Computed values

Formula & Space group & System & Theory & Remark & Result \\
\hline
the gas-phase protolysis Rh(MeCp)(chd) + HI → Rh(chd)I + MeCpH & - & MeCpH: 1-methylcyclopentadiene, chd: 1,3-cyclohexadiene & ωB97M-V//ωB97X-D3(BJ) & this method missed its lab check on transition metals' reaction enthalpies & reaction enthalpy ΔHr (298 K) 61.9 kJ mol⁻¹; Gibbs free energy of reaction at 100 °C and 1 bar 43.8 kJ mol⁻¹; Gibbs free energy of reaction at 200 °C and 1 bar 39.4 kJ mol⁻¹; Gibbs free energy of reaction at 300 °C and 1 bar 35.1 kJ mol⁻¹; Gibbs free energy of reaction at 400 °C and 1 bar 31.1 kJ mol⁻¹ \\
Ta2N & P-31m & carbon in an interstitial position (C(i)), another low site, C next to 6 Ta, host N displaced off the lattice sites, 2.14 Å from the nearest ideal Ta site & RPBE on rescaled r2SCAN geometries & not checked against measurements; the lowest interstitial has a host atom off its site, which may take a high barrier to reach & ΔE vs. r2SCAN ground-state site (C coordinated by 6 Ta, off-site host N), excl. ZPE 0.07 eV \\